Ni2ZnGe in P4/mmm | DFT-r2SCAN | σ_abs/V for a small spherical nanoparticle in water at λ = 400–700 nm: 24 μm²/μm³ | σ_abs/V for a small spherical nanoparticle in water at λ = 700–1350 nm: 7.0 μm²/μm³
tetragonal SrCu4Zn8 in I4/mmm | DFT-r2SCAN | σ_abs/V for a small spherical nanoparticle in water at λ = 400–700 nm: 17 μm²/μm³ | σ_abs/V for a small spherical nanoparticle in water at λ = 700–1350 nm: 2.4 μm²/μm³
orthorhombic CaAgZn10 in Pmmm | DFT-r2SCAN | σ_abs/V for a small spherical nanoparticle in water at λ = 400–700 nm: 12 μm²/μm³ | σ_abs/V for a small spherical nanoparticle in water at λ = 700–1350 nm: 3.5 μm²/μm³
hexagonal Pu3GeC in P63/mmc | DFT-r2SCAN | σ_abs/V for a small spherical nanoparticle in water at λ = 400–700 nm: 13 μm²/μm³ | σ_abs/V for a small spherical nanoparticle in water at λ = 700–1350 nm: 4.0 μm²/μm³
tetragonal ZrFeAs in I4/mmm | DFT-r2SCAN | σ_abs/V for a small spherical nanoparticle in water at λ = 400–700 nm: 15 μm²/μm³ | σ_abs/V for a small spherical nanoparticle in water at λ = 700–1350 nm: 5.1 μm²/μm³
Pd3HgH in Pm-3m | DFT-r2SCAN | σ_abs/V for a small spherical nanoparticle in water at λ = 400–700 nm: 19 μm²/μm³ | σ_abs/V for a small spherical nanoparticle in water at λ = 700–1350 nm: 6.1 μm²/μm³
monoclinic Ca2Pt2Ga3Sn in Cm | DFT-r2SCAN | σ_abs/V for a small spherical nanoparticle in water at λ = 400–700 nm: 18 μm²/μm³ | σ_abs/V for a small spherical nanoparticle in water at λ = 700–1350 nm: 6.2 μm²/μm³
monoclinic VNi2Pt2 in C2/m | DFT-r2SCAN | σ_abs/V for a small spherical nanoparticle in water at λ = 400–700 nm: 8.1 μm²/μm³ | σ_abs/V for a small spherical nanoparticle in water at λ = 700–1350 nm: 2.4 μm²/μm³